First-principles data

crystal  symmetry  system  theory  remark  result
CuScSe₂  I4̄2d  -  PET-OMat-S (machine-learned potential)  -  lowest optical phonon at the zone centre (negative if imaginary) 49.07 cm⁻¹
CoPdCu₂N  P4/mmm  (001) biaxial strain, ε = -1.5%  PET-OMat-S (machine-learned potential)  -  lowest optical phonon at the zone centre (negative if imaginary) 127.2 cm⁻¹
PbPtS₃Se  C2/m  -  DFT-PBEsol  -  lowest optical phonon at the zone centre (negative if imaginary) 43.18 cm⁻¹
NiZrF₆  Fm3̄m  (001) biaxial strain, ε = -0.75%  DFT-HSE06  -  lowest optical phonon at the zone centre (negative if imaginary) -47.51 cm⁻¹
Tl2Ga2S3Te  P3m1  at 0.5 GPa  r2SCAN+D3(BJ)  -  lowest optical phonon at the zone centre (negative if imaginary) 18.82 cm⁻¹
InAg₂Sb  R3̄m  -  PET-OMat-S (machine-learned potential)  doubtful: it relaxed to a cell whose proportions differ from the given one's by over 8%  lowest optical phonon at the zone centre (negative if imaginary) 38.19 cm⁻¹
wurtz-stannite copper zinc silicon sulfide  -  (001) biaxial strain, ε = +1.5%  DFT-r2SCAN  -  lowest optical phonon at the zone centre (negative if imaginary) 64.92 cm⁻¹; mean electronic relative permittivity 6.659; long-wavelength refractive index (mean over directions) 2.580
Mg₄SnSe₂Te₃  R3m  (0001) biaxial strain, ε = -1%  DFT-PBEsol  -  lowest optical phonon at the zone centre (negative if imaginary) 47.32 cm⁻¹
calcium orthostannate  Pbam  -  PET-MAD-S 1.6 (machine-learned potential)  -  lowest optical phonon at the zone centre (negative if imaginary) 105.9 cm⁻¹
Ti₂MnVPt₄  Cmmm  -  SevenNet-l3i5 (machine-learned potential)  -  lowest optical phonon at the zone centre (negative if imaginary) 12.43 cm⁻¹
In₃GaAs₄  P4̄m2  (110)-plane biaxial strain: +1.5%, cell clamped out of plane  DFT-PBEsol  -  lowest optical phonon at the zone centre (negative if imaginary) 47.12 cm⁻¹
SnTiO₃  P2₁/m  (010) biaxial strain, ε = -2.4%  r2SCAN+rVV10  -  lowest optical phonon at the zone centre (negative if imaginary) 44.84 cm⁻¹